Compound	Space group	Case	Theory	Result
Ti₂WAl₉	P4/mmm	substitutional Sc impurity at the Ti site, 1/4 substitution	DFT (PBEsol)	lattice constant a 3.994 Å; lattice constant c 11.70 Å; mean distance from the doped site to its 12 nearest neighbours 2.839 Å; change in volume per atom 1.529 %
GaS	R3̄m	substitutional C impurity at the Ga site, 12.5% C substitution	r²SCAN+D3(BJ)	lattice constant a 3.552 Å; lattice constant c 22.60 Å; mean distance from the doped site to its 4 nearest neighbours 1.994 Å; change in volume per atom -4.579 %